Calculated properties

When wurtzite-type AlN containing 4.17 at.% substitutional phosphorus on an anion basis (no external stress, supercell composition Al48P2N46, one polar domain) is calculated with LDA (remark: not checked against measurements), the piezoelectric coefficient e33 is 1.65 C/m², the piezoelectric coefficient e31 is -0.60 C/m², the piezoelectric coefficient e15 is -0.34 C/m² and the effective piezoelectric stress coefficient e31,f of a clamped film is -1.09 C/m².
We ran PBEsol on zinc- and germanium-codoped wurtzite AlN, with 4.17% and 4.17% of cation sites occupied, respectively (zero stress, one Al44Zn2Ge2N48 special quasirandom structure (SQS), single-domain) (remark: not checked against measurements) and found that its piezoelectric coefficient e33 is 1.51 C/m², its piezoelectric coefficient e31 is -0.62 C/m², its piezoelectric coefficient e15 is -0.34 C/m² and its effective piezoelectric stress coefficient e31,f of a clamped film is -1.06 C/m².
When V,N-codoped polar orthorhombic HfO2 (Pca2₁) with V on 3.12% of cation sites and N on 1.56% of anion sites (σ = 0, Hf31VO63N SQS (one configuration), monodomain, direction 1 = longest axis, direction 3 = +P defined from the fluorite structure) is calculated with PBEsol (remark: not checked against measurements), the piezoelectric coefficient e33 is -1.72 C/m², the piezoelectric coefficient e31 is -2.47 C/m², the piezoelectric coefficient e32 is -1.94 C/m², the piezoelectric coefficient e15 is -0.48 C/m² and the piezoelectric coefficient e24 is 0.56 C/m².
We ran LDA on Si-doped wurtzite GaN with Si on 12.5% of cation sites and charge-compensating vacancies on 4.17% of cation sites (zero stress, one Ga40Si6N48 special quasirandom structure (SQS), single-domain) (remark: not checked against measurements) and found that its piezoelectric coefficient e33 is 0.87 C/m², its piezoelectric coefficient e31 is -0.42 C/m², its piezoelectric coefficient e15 is -0.32 C/m² and its effective piezoelectric stress coefficient e31,f of a clamped film is -0.63 C/m².
When polar orthorhombic (Pca21) HfO2 with Sr on 3.12% of the cation sites and compensating vacancies on 1.56% of the O sites ((001)-oriented film, ε = +2% (biaxial), one Hf31SrO63 special quasirandom structure, monodomain, x1 along the long cell axis, x3 along P referenced to fluorite) is calculated with r2SCAN (remark: not checked against measurements), the piezoelectric coefficient e33 is -2.19 C/m², the piezoelectric coefficient e31 is -3.77 C/m², the piezoelectric coefficient e32 is -2.19 C/m², the piezoelectric coefficient e15 is -0.75 C/m² and the piezoelectric coefficient e24 is 0.27 C/m².
We ran LDA on polar orthorhombic (Pca21) HfO2 with Mg on 3.12% of the cation sites and compensating vacancies on 1.56% of the O sites ((001)-oriented film, ε = 0% (biaxial), one Hf31MgO63 special quasirandom structure, monodomain, x1 along the long cell axis, x3 along P referenced to fluorite) (remark: not checked against measurements) and found that its piezoelectric coefficient e33 is -1.33 C/m², its piezoelectric coefficient e31 is -1.12 C/m², its piezoelectric coefficient e32 is -1.31 C/m², its piezoelectric coefficient e15 is -0.15 C/m² and its piezoelectric coefficient e24 is 0.69 C/m².
When polar orthorhombic Hf0.5Zr0.5O2 whose cation sites are 6.25% Y and 3.12% Ti, with 1.56% of the O sites vacant to compensate (σ = 0, Zr15Hf14Y2TiO63 SQS (one configuration), monodomain, direction 1 = longest axis, direction 3 = +P defined from the fluorite structure) is calculated with r²SCAN+rVV10 (remark: not checked against measurements), the piezoelectric coefficient e33 is -1.25 C/m², the piezoelectric coefficient e31 is -1.41 C/m², the piezoelectric coefficient e32 is -1.48 C/m², the piezoelectric coefficient e15 is -0.15 C/m² and the piezoelectric coefficient e24 is 0.73 C/m².
We ran r2SCAN on polar orthorhombic (Pca21) Hf0.5Zr0.5O2 with La on 6.25% of the cation sites and compensating vacancies on 1.56% of the O sites (σ = 0, Hf15Zr15La2O63 SQS (one configuration), monodomain, direction 1 = longest axis, direction 3 = +P defined from the fluorite structure) (remark: not checked against measurements) and found that its piezoelectric coefficient e33 is -1.38 C/m², its piezoelectric coefficient e31 is -1.87 C/m², its piezoelectric coefficient e32 is -1.73 C/m², its piezoelectric coefficient e15 is -0.38 C/m² and its piezoelectric coefficient e24 is 0.61 C/m².
When polar orthorhombic (Pca21) ZrO2 with Sr on 6.25% of the cation sites and compensating vacancies on 3.12% of the O sites ((111)-oriented film, ε = 0% (biaxial), one Zr30Sr2O62 special quasirandom structure, monodomain, x1 along the long cell axis, x3 along P referenced to fluorite) is calculated with PBEsol (remark: not checked against measurements), the piezoelectric coefficient e33 is -1.44 C/m², the piezoelectric coefficient e31 is -1.09 C/m², the piezoelectric coefficient e32 is -1.94 C/m², the piezoelectric coefficient e15 is -0.28 C/m² and the piezoelectric coefficient e24 is 0.61 C/m².
We ran PBEsol on polar o-HfO2 with 25% of the cations replaced by Ti (σ = 0, Hf24Ti8O64 SQS (one configuration), monodomain, direction 1 = longest axis, direction 3 = +P defined from the fluorite structure) (remark: not checked against measurements) and found that its piezoelectric coefficient e33 is -1.86 C/m², its piezoelectric coefficient e31 is -3.78 C/m², its piezoelectric coefficient e32 is -2.43 C/m², its piezoelectric coefficient e15 is -0.82 C/m² and its piezoelectric coefficient e24 is 0.86 C/m².
We ran r2SCAN on polar orthorhombic (Pca21) Hf0.5Zr0.5O2 with Al on 12.5% of the cation sites, Ce on 6.25% of the cation sites and compensating vacancies on 3.12% of the O sites (stress-free, one quasi-random Hf13Zr13Al4Ce2O62 cell, single domain, axis 1 the long one and 3 along the polarization as counted from fluorite) (remark: not checked against measurements; the polar phase is strongly distorted) and found that its piezoelectric coefficient e33 is -1.97 C/m², its piezoelectric coefficient e31 is -2.14 C/m², its piezoelectric coefficient e32 is -2.48 C/m², its piezoelectric coefficient e15 is -0.18 C/m² and its piezoelectric coefficient e24 is 0.76 C/m².
We ran PBEsol on hexagonal wurtzite AlN containing yttrium on 25% of cation sites, arranged as whole columns along [0001] (no external stress, supercell composition Al36Y12N48, one polar domain) (remark: not checked against measurements) and found that its piezoelectric coefficient e33 is 1.93 C/m², its piezoelectric coefficient e31 is -0.71 C/m², its piezoelectric coefficient e15 is -0.43 C/m² and its effective piezoelectric stress coefficient e31,f of a clamped film is -1.50 C/m².
We ran HSE06 on calcium- and tantalum-codoped wurtzite AlN, with 8.33% and 4.17% of cation sites occupied, respectively (zero stress, one Al42Ca4Ta2N48 special quasirandom structure (SQS), single-domain) (remark: not checked against measurements) and found that its piezoelectric coefficient e33 is 1.69 C/m², its piezoelectric coefficient e31 is -0.58 C/m², its piezoelectric coefficient e15 is -0.33 C/m² and its effective piezoelectric stress coefficient e31,f of a clamped film is -1.25 C/m².
We ran HSE06 on polar orthorhombic (Pca21) Hf0.5Zr0.5O2 with Er on 6.25% of the cation sites and compensating vacancies on 1.56% of the O sites (σ = 0, Hf15Zr15Er2O63 SQS (one configuration), monodomain, direction 1 = longest axis, direction 3 = +P defined from the fluorite structure) (remark: not checked against measurements) and found that its piezoelectric coefficient e33 is -1.19 C/m², its piezoelectric coefficient e31 is -1.58 C/m², its piezoelectric coefficient e32 is -1.47 C/m², its piezoelectric coefficient e15 is -0.25 C/m² and its piezoelectric coefficient e24 is 0.57 C/m².
We ran r²SCAN+rVV10 on polar o-Hf0.5Zr0.5O2 with 6.25% of the cations replaced by Ce ((111)-oriented film, ε = +1% (biaxial), one Hf15Zr15Ce2O64 special quasirandom structure, monodomain, x1 along the long cell axis, x3 along P referenced to fluorite) (remark: not checked against measurements) and found that its piezoelectric coefficient e33 is -1.48 C/m², its piezoelectric coefficient e31 is -1.89 C/m², its piezoelectric coefficient e32 is -1.70 C/m², its piezoelectric coefficient e15 is -0.27 C/m² and its piezoelectric coefficient e24 is 0.68 C/m².
We ran r²SCAN+rVV10 on polar orthorhombic (Pca21) ZrO2 with Zn on 3.12% of the cation sites and compensating vacancies on 1.56% of the O sites ((111)-oriented film, ε = -2% (biaxial), one Zr31ZnO63 special quasirandom structure, monodomain, x1 along the long cell axis, x3 along P referenced to fluorite) (remark: not checked against measurements) and found that its piezoelectric coefficient e33 is -2.20 C/m², its piezoelectric coefficient e31 is -1.37 C/m², its piezoelectric coefficient e32 is -2.18 C/m², its piezoelectric coefficient e15 is -0.19 C/m² and its piezoelectric coefficient e24 is 0.69 C/m².